{"formula": "ZrRh2Cu", "sg": "P4/mmm", "xc": "r²SCAN", "electron-phonon resistivity at 300 K [uOhm cm]": 19.0}
{"formula": "NbGeSb", "sg": "#129", "xc": "r²SCAN", "electron-phonon resistivity at 300 K [uOhm cm]": 37.6}
{"formula": "Al₂CoHf", "sg": "#63", "xc": "r²SCAN", "electron-phonon resistivity at 300 K [uOhm cm]": 26.9}
{"formula": "rock-salt NbC", "sg": "#225", "xc": "r²SCAN", "electron-phonon resistivity at 300 K [uOhm cm]": 23.3, "lab value": "resistivity = 19 μΩ cm"}
{"formula": "CoNiSi4", "sg": "R-3m", "xc": "r²SCAN", "electron-phonon resistivity at 300 K [uOhm cm]": 6.4}